With r²SCAN + one-dimensional multiphonon theory with HSE06 coupling, we obtain for a carbon vacancy (VC) in 4H-SiC (C(k) site, total magnetization 0 μ_B (q = 0) and 1 μ_B (q = -1)) (remark: a lower electronic state was found; one charge is never the lowest (negative U); the carrier changes its orbital on the way; from an extrapolated curve; such values missed their lab check badly, and real capture can be far faster) an electron capture cross section by direct multiphonon emission at 300 K for the defect in charge state 0 of 5.9e-17 cm². With RPBE + dilute-defect thermodynamics, we obtain for antisite aluminum on the calcium sublattice (AlCa) in CaAl2 (Fd-3m, no. 227) (remark: not checked against measurements) an effective E_f of the defect in stoichiometric material at low T of 1.20 eV.